First-principles data

According to ωB97X-D3(BJ), gas-phase ligand exchange between TiI4 and GeH4 to form TiHI3 and GeH3I has a Ti-H bond length in the first product (bond formed by the reaction) of 1.65 Å, a BO_Mayer(Ti–H) of the new bond in product 1 of 0.97, a Hirshfeld partial charge on the Ti atom of the first product of 0.24 e, a distance between the newly bonded Ge and I atoms in the second product of 2.49 Å, a Mayer bond order of the second product's new germanium–iodine bond of 1.04 and a Hirshfeld charge on Ge in the second product of 0.27 e.